First-principles data

HSE06-D3//r²SCAN+rVV10 run on CF2 adsorbed on α-cristobalite SiO2(101) with 4.9 OCH3 per nm², coverage 0.61 per nm², reacted: C2H3F2 (with CH3 from the surface, on O) (remark: not checked against measurements; other products may be lower) finished: reactive adsorption energy E_ads vs. gas-phase adsorbate (more negative = stronger binding) = -3.69 eV
DFT-r2SCAN run on N-on-O substitutional defect near the amorphous HfO₂/amorphous InGaZn₄O₇ heterointerface, 6.5 Å into the amorphous InGaZn4O7 from interface 2, at a site bonded to 1 Ga + 1 In + 2 Zn (remark: one site in one model; one charge is only metastable; the glass itself may hold the carrier; includes a wider rearrangement of the stack; not converged with the cell's size; an unsure charge correction; the same calculation in HSE06 missed its lab check) finished: thermodynamic transition level ε(+5/+4) relative to the valence band maximum of amorphous InGaZn₄O₇ = 1.42 eV
RPBE ΔSCF on r²SCAN+rVV10 geometries run on bare (110) face of RuAl, Cl atom (in Cl3Nb; bonded to Nb, and to Ru of the surface) of reacted NbCl5 (split into Cl3Nb (on Al and Ru) and 2 × Cl (on Al and Ru)), coverage 1.00 per nm² (remark: not checked against measurements; other products may be lower) finished: ΔEB(Cl 2p3/2) + Φ(adsorbate-free surface), relative to the average over 5 Cl bonded to Nb in gaseous NbCl₅ = -2.35 eV
RPBE run on Pt adatom at a close-packed Rh(100) step (remark: the same calculation in r2SCAN+rVV10 missed its lab check on barriers) finished: Ea for hopping on the upper terrace = 0.920 eV, migration barrier along the step bottom, by hopping = 0.591 eV, barrier for adatom descent by rolling over the step edge, from the upper-edge site = 1.042 eV, ESB for a descending hop (descent transition state relative to terrace transition state) = 0.140 eV, step-down diffusion barrier via atomic exchange, relative to the upper-edge site = 1.137 eV, EES (exchange), descent saddle relative to terrace saddle = 0.235 eV
LAK on r²SCAN geometries run on amorphous In-Ga mixed oxide with a molar In-to-Ga ratio of 1:5, O atom (bonded to 3 Ga; 2.44 Å from the defect) at an O vacancy with one H 4.1 Å away (charge +1; as H on metal; the missing O was bonded to 3 Ga; the metals nearest to the vacant site are Ga at 2.2 Å, Ga at 2.6 Å, Ga at 2.9 Å, Ga at 3.1 Å and Ga at 3.1 Å) (remark: such values missed their lab check; a learned potential made the glass) finished: C_Q(¹⁷O) = 5.98 MHz
RPBE on r²SCAN geometries run on hexagonal HfB₂ (hafnium diboride) in No. 191, Hf-site Sn, rich limits set by the pure elements or spontaneous vacancies, ignoring other compounds (remark: not checked against measurements; may not be converged with the cell's size) finished: solution energy of Sn under Hf-rich conditions, relative to bulk Sn = 6.87 eV, solution energy of Sn under B-rich conditions, relative to bulk Sn = 3.93 eV
HSE06 on r²SCAN geometries run on added Co atom in a-Nb₂O₅, charge 0, mean over cells (remark: not checked against measurements; a learned potential made the glass; charge or spin leaves the guest in some cells; an electronic state is unsure) finished: barrier for 10 Å migration out of its deepest site = 0.85 eV
ωB97M-V/SMD//B3LYP-D4 run on the third transition state in the aqueous cleavage of the Si-N bond of SiF2-NH in the ring SiF2NH(SiH2NH)3 (a cluster model of silicon nitride) by water (helped by H3PO4), 3 further explicit waters, etchant at 1 mol/L, associative path; at this point: Si-O forms finished: Wiberg bond index of the Si–N bond to the leaving group = 0.52, IAO charge on the central Si atom = 1.89 e, IAO atomic charge on the departing N atom = -0.95 e, bond order (Wiberg) of the nascent Si–O bond = 0.08
DFT-r2SCAN run on InGaZnO₄:La (R3m, 11.1% substitution on the Zn site, [La] = 1.4×10²¹ cm⁻³), crystal with Ga and Zn in separate layers, periodic array of neutral dopants, at the undoped r2SCAN lattice, no spin-orbit coupling (remark: the same calculation in HSE06 missed its lab check) finished: band-filling shift of the absorption edge for as many electrons in the rigid bands of the dopant-free host = 1.350 eV, optical mass for the same number of electrons added to the frozen bands of the undoped host = 0.467 m_e, unscreened ħω_p (undoped host, rigid bands, same electron concentration) = 2.01 eV
transition-state theory on r²SCAN+rVV10 run on β-Si3N4(0001) with 6.0 NH2 and 6.0 NH per nm², reaction N-H* + SiH3Cl → N-SiH3* + HCl (first ligand exchange), 1.50 nm² cell (remark: this method missed its lab check on barriers; the products lie above the transition state) finished: log₁₀ of the barrier-crossing rate constant (s⁻¹) from an intermediate at 300 °C = 8.6, log₁₀ of the barrier-crossing rate constant (s⁻¹) from an intermediate at 400 °C = 9.2
DD-PBE0 + transition-state theory with r²SCAN prefactors run on V_O in a-Ga₂O₃, 180-atom sample no. 1 (remark: a learned potential made the glass; not checked against measurements) finished: activation energy for defect diffusion (charge +2, 100–400 °C) = 2.05 eV, log10 of the frequency factor D0 for diffusion in cm²/s, charge +2, 100–400 °C = -0.5
r²SCAN on HSE06 geometries run on wurtzite aluminum nitride, Al vacancy defect complexed with Al-site Si, charge +1, spin 3/2, about C1 symmetry, nucleus: N with 3 Al at 1.87 to 1.89 Å, 3.52 Å from the atom with the most spin, mean of 2 alike (remark: the ground state is unsure; in a test radical the isotropic part was over 25% off the all-electron value) finished: a_iso(¹⁴N) = 16.4 MHz, axial part b of the ¹⁴N hyperfine interaction (A∥ = a_iso + 2b) = 12.1 MHz
DFT-r2SCAN run on non-crystalline In–Ga–Zn oxide with [In]:[Ga]:[Zn] = 2:1:2, Ga atom (bonded to 5 O; 3.90 Å from the defect) at an O vacancy holding two H (charge +2; as one H on metal and a hydroxyl; the missing O was bonded to 2 In and 1 Zn; nearest metals In at 1.8 Å, Zn at 2.5 Å, Zn at 2.7 Å, In at 2.8 Å and Zn at 3.2 Å) (remark: not checked against measurements; a learned potential made the glass; the structure isn't a minimum in HSE06; includes a lasting rearrangement of the glass; without the cell's charged background, about 0.2 eV higher per unit of positive charge; with the core hole its sign may differ) finished: initial-state Ga 1s binding energy relative to the average for gallium in the defect-free film = -0.37 eV, defect-induced initial-state shift in the Ga 1s binding energy of the same atom = -0.22 eV
r²SCAN on r²SCAN+rVV10 geometries run on hydroxylated α-Al₂O₃(0001) surface with 15.3 bridging OH groups per nm², Si atom (in Cl2Si; bonded to 2 Cl, and to 3 O of the surface) of the adsorbed product of the step O-H* + O-SiCl3* → (O)2SiCl2* + HCl (earlier: SiCl4 binds at O-H and loses Cl as HCl), coverage 0.73 per nm² (remark: the product may have lower forms) finished: Bader atomic charge q(Si) in the electronic ground state = 3.06 e, q_Bader(Si) with the core hole (hole charge included) = 2.78 e, ΔN_Bader of the adsorbate (core-hole state minus ground state, overestimates charge transfer) = 0.59
DD-PBE0 on HSE06 geometries run on monoclinic ZrO2 in P21/c, Cr on Zr's site, charge 0, spin 1, about C1 symmetry, nucleus: Zr with 7 O at 2.04 to 2.28 Å, 3.1 Å from the atom with the most spin (remark: not checked against measurements) finished: e²qQ/h (⁹¹Zr) = -25.8 MHz
harmonic transition-state theory on RPBE//rev-vdW-DF2 run on Al(C₂H₅)(dmap)* → Al(C₂H₅)* + dmap* on the Al-terminated Ni₂Al₃(101̄1) surface, dmap: 1-dimethylamino-2-propoxide (remark: DFT didn't follow the whole path) finished: log10 kf(200 °C) in s⁻¹ = 4.5, log10 kf(300 °C) in s⁻¹ = 6.0, log10 kf(400 °C) in s⁻¹ = 7.0, 300 °C reverse rate constant per site at unit coverages, log10(k/s⁻¹) = 3.2
RPBE + transition-state theory with r²SCAN vibrations run on W surface vacancy of Si-terminated WSi₂(112) in the C11b structure, top atoms shifted to the lowest form found in the cut's own cell (remark: the same calculation in r2SCAN missed its lab check on pure metals' adatoms; its lowest form is Si vacancy plus W vacancy plus Si adatom; a lower path may exist; may depend on the cell's size; this form of the face wouldn't be stable in equilibrium; may not be converged with the cell's size) finished: log₁₀ δD (surface mass transport, cm³/s, 100 °C, along [111̄], stoichiometric) = -77.3, log₁₀ δD (surface mass transport, cm³/s, 300 °C, along [111̄], stoichiometric) = -52.9, log₁₀ δD (surface mass transport, cm³/s, 400 °C, along [111̄], stoichiometric) = -46.2
PBEsol (partly with r²SCAN force constants) + T-matrix and Boltzmann transport run on rhombohedral ZnInGaO₄ (indium gallium zinc oxide) in No. 160, B interstitial, ordered model, charge +3, no free-carrier scattering, 1e20 defects/cm³, averaged over directions (remark: the same calculation in r2SCAN missed its lab check on dopants that give free carriers; the defect's scattering is probably a little low; the real, disordered material conducts heat much less well) finished: 300 K lattice thermal conductivity with phonon MFPs boundary-limited to 20 nm = 3.96 W/m·K, 300 K lattice thermal conductivity with phonon MFPs boundary-limited to 100 nm = 5.72 W/m·K, 300 K lattice thermal conductivity with phonon MFPs boundary-limited to 1000 nm = 8.44 W/m·K
DFT-HSE06 run on h-boron nitride in No. 194, N antisite on the B site complexed with B-site Al, at the measured lattice, charge -1, spin 1/2, about C1 symmetry, nucleus: B with 3 N at 1.48 to 1.50 Å, with the most spin (remark: this charge is never the stable one; a lower, rearranged state exists; in a test radical the isotropic part was over 25% off the all-electron value) finished: principal ¹¹B hyperfine coupling constant of smallest magnitude = 23.4 MHz, principal ¹¹B hyperfine coupling constant with the second-largest absolute value = 23.6 MHz, principal ¹¹B hyperfine coupling constant with the largest absolute value = 83.4 MHz, core contribution to A_iso(¹¹B) = -23.9 MHz
DFT-r2SCAN run on interstitial H in amorphous In2O3 (in cells of 150 atoms), charge -1, as a hydroxyl whose O is bonded to In at 2.20 Å, In at 2.25 Å, In at 2.30 Å, with the next O 1.72 Å from H (remark: a learned potential made the glass; this method's wavenumbers just missed their lab check) finished: ν_O-H (harmonic) = 3376 1/cm, O-H bond length = 0.981 Å, Bader atomic charge of H = 0.60 e
DFT-r2SCAN run on hexagonal NbSi₂ (niobium disilicide) in No. 180, vacancy-mediated Pd diffusion, on Si's site, paired with a vacancy of Si finished: QTAIM charge of Pd in the ground-state configuration = -0.70 e, Pd magnetic moment in the lowest-energy configuration = 0 μ_B, defect-induced volume change upon relaxation, lowest-energy state = 1.6 Å^3, nearest palladium-silicon separation in the lowest-energy state = 2.55 Å, nearest palladium-niobium separation in the lowest-energy state = 2.60 Å
optB88-vdW//rev-vdW-DF2 run on decomposition of surface-bound SiH₄ to surface-bound SiH₃ and H on Si-terminated PtSi(011) (b < a < c) bearing an F precoverage of 10.1 per nm², 1.58 nm² cell (remark: the same calculation in rev-vdW-DF2 missed its lab check on clean surfaces' barriers; the layer has a lower arrangement that the search missed; the surface itself rearranges; counts from the reactant's rearranged layer; the top may be too high, as its layer is in a higher form than the reactant's; may include a further rebuilding of the surface; the barrier may be too low, as DFT didn't follow the whole path) finished: ETS − E(gas-phase reactant) = 0.79 eV
DD-PBE0 on HSE06 geometries run on 4H-SiC in P63mc, S on C's site next to interstitial C, 4H polytype, charge +1, spin 1/2, on the hexagonal site of C, about C1 symmetry, nucleus: S with 4 Si at 2.14 to 2.20 Å, part of the defect, 2.68 Å from the atom with the most spin (remark: the isotropic part lacks core polarization) finished: isotropic ³³S hyperfine constant = 23.6 MHz, dipolar part T of the ³³S hyperfine tensor (A∥ = A_iso + 2T) = 1.74 MHz
r²SCAN+rVV10 run on clean InP(001)-(2×4) mixed-dimer reconstruction, reaction H2Se(g) → SeH* + H* (dissociative adsorption; SeH goes to the In atom and H to the P atom) at the two atoms of one dimer (bare In and bare P), 2.77 nm² cell (remark: charges from the smooth valence density) finished: atoms-in-molecules (Bader) charge on the reacting indium in the activated complex = 0.49 e, atoms-in-molecules (Bader) charge on the reacting phosphorus in the activated complex = -0.82 e, atoms-in-molecules (Bader) charge on the reacting selenium in the activated complex = -0.12 e, atoms-in-molecules (Bader) charge on the reacting hydrogen in the activated complex = 0.10 e
r²SCAN+rVV10 run on Si(100)-2×1 with both atoms of every dimer capped by a single H, reaction Si-H* + Co(iPr-amd)2 → Si-Co(iPr-amd)* + HiPr-amd (ligand exchange on a hydrogen-ended surface; iPr-amd = N,N'-diisopropylacetamidinato), 1.18 nm² cell (remark: crowded by its periodic images) finished: zero-point vibrational energy (ZPVE) correction to the barrier height, measured from the adsorbed state = -0.07 eV
DFT-HSE06 run on O vacancy in the interfacial region of orthorhombic HfO₂(100) on amorphous SiO₂, 5.8 Å into the orthorhombic HfO2 from interface 1, at a site bonded to 3 Hf (remark: one site in one model; this method missed its lab check) finished: a_iso (177Hf, atom with the most spin, q = +1) = 174.6 MHz
r²SCAN molecular dynamics run on F-dosed clean W(110), 14.2 F atoms/nm², one impact of a neutral 25 eV Ar atom, incident along the normal, aimed at a point 0.1 Å from the highest atom, which is F, on a line that passes 0.08 Å from F 1.6 Å above the top and 1.37 Å from W at the top, slab at 0 K, depths below the host's highest atom, negative above it (remark: one trajectory, not a mean) finished: E_kin of the slab at 1.2 fs = 0.00 eV, E_kin of the slab at 7.1 fs = 0.00 eV, E_kin of the slab at 13 fs = 0.08 eV, E_kin of the slab at 20.5 fs = 4.60 eV, E_kin of the slab at 21.8 fs = 6.69 eV, E_kin of the slab at 48.7 fs = 18.62 eV
DFT-PBEsol run on aminated monoclinic HfO₂(001) with 3.8 bridging NH₂ and 3.8 bridging OH per square nanometre, band of the bend of OH bonded to two Hf (the lower in wavenumber of 2 such; 3 modes per cell) at the reacting site before the step N-H* + HfCl4 → N-HfCl3* + HCl, 1.1 nm² cell (remark: not checked against measurements; rough, from few k-points) finished: IIR per cell (in-plane, x + y) = 280 km/mol
HSE06 on r²SCAN geometries run on amorphous In-Zn oxide (In:Zn = 2:1), O atom (bonded to 2 In; to 2 In and 1 Zn without the defect; 1.55 Å from the defect) at an O vacancy holding two H (charge +2; as one H on metal and a hydroxyl; the missing O was bonded to 2 In and 2 Zn; nearest metals Zn at 2.2 Å, In at 2.2 Å, Zn at 2.3 Å, In at 2.6 Å and In at 2.9 Å) (remark: such values missed their lab check; a learned potential made the glass; includes a lasting rearrangement of the glass) finished: C_Q(¹⁷O) = 4.75 MHz
RPBE//rev-vdW-DF2 run on SiH₃N(CH₃)₂* → SiH₂N(CH₃)₂* + H* over Si-terminated NiSi₂(111) in the presence of 3.5 N(CH₃)₂ per nm², 1.15 nm² cell finished: ETS − E(gas-phase reactant) = 1.82 eV
PBEsol on r²SCAN geometries run on hexagonal VN (vanadium nitride) in No. 187, vacancy-mediated Be diffusion, on N's site, paired with a vacancy of N, rich limits set by the pure elements or spontaneous vacancies, ignoring other compounds (remark: the same calculation in r2SCAN missed its lab check; a structure wasn't relaxed in its final electronic state; diffusion in real samples may be far faster) finished: diffusion activation energy at the equilibrium vacancy concentration under V-rich conditions = 3.16 eV, diffusion activation energy at the equilibrium vacancy concentration under N-rich conditions = 5.92 eV
LAK on r²SCAN geometries run on amorphous Ga-Zn mixed oxide with a molar Ga-to-Zn ratio of 2:1, O atom (bonded to 3 Ga at 1.83 to 1.94 Å), defect-free, quenched sample 6 (remark: such values missed their lab check; a learned potential made the glass) finished: C_Q(¹⁷O) = 5.86 MHz